Computed values

With PET-OMat-S (machine-learned potential), we obtain for BaCaGa$_6$SiGe in #38 a polycrystalline transverse sound velocity of 1.744 km s⁻¹ and a θ$_D$ from the mean sound velocity of 208.4 K.

Calculations on FeW$_3$B$_4$ in #7 with MACE-MPA-0 (machine-learned potential) yield a polycrystalline transverse sound velocity of 3.426 km s⁻¹ and a θ$_D$ from the mean sound velocity of 527.6 K.